Crystal & Space group & System & Functional & Remark & Result \\
\hline
samarium oxyfluoride & Pnma & - & DFT-PBEsol & - & volume 13 Å³/atom \\
(110) CaZnIn4 surface & Cmcm & thickness t = 8.6 Å & DFT (r2SCAN) & - & mean distance to the nearest neighbour 2.899 Å; distance between the film's outermost nuclei 7.930 Å; shortest distance between two atoms 2.750 Å \\
(10-10) ScRh4Ga3 surface & R-3m & thickness t = 3.7 Å & DFT (r2SCAN) & - & surface energy 1.9 J/m2 \\
(100) Al5PSb4 surface & I-4 & thickness t = 14.2 Å & hybrid DFT (HSE06) & doubtful: it includes the strain energy of another functional's geometry & surface energy 1.1 J/m2 \\
Na2CdBr4 & Cmmm & neutral interstitial Na, 28-atom host supercell & hybrid DFT (HSE06) & - & calculated widest gap near the Fermi level 3.928 eV; calculated gap between filled and empty levels 0.000 eV \\
YH2Cl & P6/mmm & - & DFT-PBEsol & - & bulk modulus 59 GPa \\
Hf3Ir2Au3 & P-62m & - & DFT (r2SCAN) & - & lattice constant a 7.305 Å; lattice constant c 3.162 Å \\
Pd2In3 & P-3m1 & - & r²SCAN+SOC & doubtful & density of states within about 0.4 eV of the Fermi level 0.303 states/eV per atom \\
(010) Ti2Te3 surface & C2/m & thickness t = 5.6 Å & r²SCAN+SOC & - & density of states within about 0.2 eV of the Fermi level 0.561 states/eV per atom \\
UVC2 & Pnma & neutral U vacancy, 32-atom cell, from the pure elements & hybrid DFT (HSE06) & doubtful: it includes the strain energy of another functional's geometry & formation energy 6.3 eV \\
cubic spinel cadmium indate & - & Co substitutional on In, with 25% cobalt & HISS & - & calculated widest gap near the Fermi level 3.871 eV; calculated gap between filled and empty levels 3.871 eV \\
tetragonal BTO & - & Mg substitutional on Ti, with 25% magnesium & DFT (r2SCAN) & - & net spin moment of the cell 2 μB; largest spin moment on one atom 0.173 μB \\
IrCu3 & P4/nmm & - & PET-OMat-S (machine-learned potential) & - & formation energy 0.0 eV/atom \\
BaAuCu & P-6m2 & Ni substitutional on Au, substitution level 1/8 & DFT (r2SCAN) & doubtful & density of states within about 0.4 eV of the Fermi level 0.394 states/eV per atom \\
wurtzite-derived magnesium germanium nitride & - & Mn substitutional on Mg, substitution level 1/8 & DFT (r2SCAN) & - & net spin moment of the cell 5 μB; largest spin moment on one atom 4.130 μB \\
(10-10) Cd2ZnSe3 surface & P31m & thickness t = 6.3 Å & DFT-PBEsol & - & ionization energy 5.9 eV \\
Fe3PtPd3Ni5 & Pm & neutral antisite Pt on the Fe sublattice (next to 6 Ni, 4 Pd and 2 Pt), 24-atom supercell, referenced to the pure elements & DFT (r2SCAN) & - & formation energy 0.5 eV \\
Mn3PtN & P-4m2 & neutral missing Mn atom (site 1 of 2), 40-atom supercell, referenced to the pure elements & r²SCAN+rVV10 & - & formation energy 1.7 eV \\
Y5Sc3As4P4 & C2/m & - & optPBE-vdW & - & volume 22 Å³/atom \\
HfTi4N5 & I4/mmm & Ta substitutional on Hf, substitution level 1/5 & DFT (r2SCAN) & - & density of states within about 0.4 eV of the Fermi level 0.411 states/eV per atom \\
SrPd2ZnGa & I-4m2 & neutral missing Zn atom, 25-atom supercell, referenced to the pure elements & DFT (r2SCAN) & doubtful: the cell's symmetry or starting geometry may have kept it from a lower structure & formation energy 1.2 eV \\
Cs2ZnSnTe4 & I-42m & - & OFR2 & doubtful: it includes the strain energy of another functional's geometry & formation energy -0.7 eV/atom \\
RuCo2CuAl4 & P4/mmm & Ni substitutional on Co (site 1 of 2), substitution level 1/8 & hybrid DFT (HSE06) & - & substitution energy -0.8 eV \\
(0001) Co3Ga4 surface & R-3m & thickness t = 12.8 Å & DFT (LDA) & - & work function 4.9 eV \\